Calculated properties

crystal; space group; system; functional; remark; result
(112̄0) ordered InP₀.₅As₀.₅ surface; R3̄m, no. 166; t_film = 7.8 Å; MS2; doubtful: the k-mesh, or the interpolation on it, may be too coarse; average DOS within approximately ±0.2 eV of the Fermi level 0.393 states/eV per atom
MoVS₄; P6̄m2, no. 187; -; rev-vdW-DF2; -; "average DOS within approximately ±0.4 eV of the Fermi level 0.320 states/eV per atom; near-EF spin polarization -15.50 %; maximum spin magnetic moment on a single atom 0.643 μ_B"
(110) chalcopyrite CdSiAs₂ surface; -; t_film = 8.5 Å; DFT (PBE); -; "mean distance to the closest neighbouring atom 2.430 Å; slab thickness between the outermost nuclei 7.420 Å; minimum interatomic distance 2.282 Å"
B2 CoTi; Pm-3m; -; vdW-DF2; -; magnetization M 0.42 μB/atom